We ran harmonic transition-state theory on RPBE//rev-vdW-DF2 on breakdown of CCHCC already adsorbed on ruthenium (10-15) into CHC* and C2* and found that its log10 of the rate constant of the forward reaction in s⁻¹ at 200 °C is 6.3, its log10 of the rate constant of the forward reaction in s⁻¹ at 300 °C is 7.4, its log10 of the rate constant of the forward reaction in s⁻¹ at 400 °C is 8.3 and its 300 °C reverse rate constant per site at unit coverages, log10(k/s⁻¹) is -1.5.